Computed values

Task: estimate the DD-RSH-CAM result for S on O's site in rutile GeO2 [P42/mnm].
Answer: distance from the S atom to its nearest neighbour, O (charge +2) 1.63 Å, displacement of the S atom from the lattice site (charge +2) 0.56 Å, distance from the S atom to its nearest neighbour, Ge (charge +1) 2.17 Å, displacement of the S atom from the lattice site (charge +1) 0.10 Å, distance from the S atom to its nearest neighbour, Ge (charge 0) 2.12 Å and displacement of the S atom from the lattice site (charge 0) 0.28 Å

Q: What does DD-RSH-CAM give for S on O's site in monoclinic HfO2 [P21/c] (on the 4e site with 3 Hf + 1 O neighbours at a mean 2.19 Å)?
A: The distance from the S atom to its nearest neighbour, O (charge +6) is 1.49 Å, the displacement of the S atom from the lattice site (charge +6) is 1.34 Å, the distance from the S atom to its nearest neighbour, O (charge +4) is 1.60 Å, the displacement of the S atom from the lattice site (charge +4) is 1.93 Å, the distance from the S atom to its nearest neighbour, O (charge +2) is 1.68 Å and the displacement of the S atom from the lattice site (charge +2) is 1.38 Å.

Q: What does r²SCAN give for substitutional S on the O site in LiNbO3-type lithium tantalate?
A: The distance from the S atom to its nearest neighbour, O (charge +4) is 1.61 Å, the displacement of the S atom from the lattice site (charge +4) is 1.45 Å, the distance from the S atom to its nearest neighbour, O (charge +2) is 1.69 Å, the displacement of the S atom from the lattice site (charge +2) is 0.73 Å, the distance from the S atom to its nearest neighbour, Li (charge 0) is 2.20 Å and the displacement of the S atom from the lattice site (charge 0) is 0.36 Å.

Task: estimate the HSE06 result for S on O's site in Pb2ZrTiO6 [R3m] (on the 9b site with 1 Ti + 1 Zr neighbours at a mean 2.05 Å).
Answer: distance from the S atom to its nearest neighbour, O (charge +6) 1.51 Å, displacement of the S atom from the lattice site (charge +6) 2.09 Å, distance from the S atom to its nearest neighbour, Ti (charge 0) 2.31 Å and displacement of the S atom from the lattice site (charge 0) 0.19 Å